Computed values

Q: What does r2SCAN with half a core hole give for an O atom (neighbours Ga at 1.86 Å (which has 4 O), Zn at 1.86 Å (4 O), Ga at 1.90 Å (4 O)) in low-density a-InGaZnO₄ model with ρ = 5.53 g·cm⁻³ (defect-free quenched configuration #6, spectral broadening 1 eV, measured ZnO peak used as the energy calibration standard) (remark: not checked against measurements; a learned potential made the glass)?
A: The O K-edge σ_abs at peak 1 of 3 is 0.79 Mb, the oxygen K-edge photoabsorption cross section at peak 2 of 3 is 1.36 Mb and the O K-edge absorption cross section at the 3rd of 3 peaks is 0.46 Mb.